## second transition state in the aqueous cleavage of the Si-O bond of SiH(GeH3)2-OH (a cluster model of SiGe) by OH⁻, 3 further explicit waters, etchant at 1 mol/L, associative path; at this point: Si-O breaks and H transfer
B3LYP-D4/C-PCM results
Si-O distance (bond to the leaving group): 2.576 Å
magnitude of the imaginary frequency: 71 cm-1